Computed values

Cs2Cu5Au13 (C2/m, monoclinic) | DFT-PBE | crystallographic density Dx: 11.44 g/cm^3 | ΔE vs. competing phases: 38 meV per atom | cohesive energy of the solid: 3.01 eV/atom | Fermi-level density of states: 0.30 per eV per atom
Re3As7 (Im-3m, cubic) | DFT-r2SCAN | crystallographic density Dx: 10.58 g/cm^3 | ΔE vs. competing phases: 29 meV per atom | cohesive energy of the solid: 4.35 eV/atom | Fermi-level density of states: 0.59 per eV per atom
Rb3Cd2Br2F5 (I4/mmm, tetragonal) | DFT-PBEsol | crystallographic density Dx: 4.75 g/cm^3
MoAlB MAB phase (Cmcm) | DFT-r2SCAN | crystallographic density Dx: 6.41 g/cm^3 | ΔE vs. competing phases: -44 meV per atom | cohesive energy of the solid: 5.62 eV/atom | Fermi-level density of states: 0.22 per eV per atom; vs experimental value: density 6.373 g/cm³
MgH2F4 (R-3) | r²SCAN+rVV10 | crystallographic density Dx: 2.56 g/cm^3 | ΔE vs. competing phases: 21 meV per atom | cohesive energy of the solid: 4.03 eV/atom
L12 Pt3Zn | DFT-r2SCAN | crystallographic density Dx: 18.29 g/cm^3 | ΔE vs. competing phases: -5 meV per atom | cohesive energy of the solid: 4.99 eV/atom | Fermi-level density of states: 0.91 per eV per atom
SrB2C2 (P4/mbm) | DFT-r2SCAN | crystallographic density Dx: 3.72 g/cm^3 | cohesive energy of the solid: 6.25 eV/atom | Fermi-level density of states: 0.077 per eV per atom
K3Ir4Ge4 (I-43m, cubic) | r²SCAN+rVV10 | crystallographic density Dx: 8.63 g/cm^3 | ΔE vs. competing phases: 114 meV per atom | cohesive energy of the solid: 4.72 eV/atom | Fermi-level density of states: 0.59 per eV per atom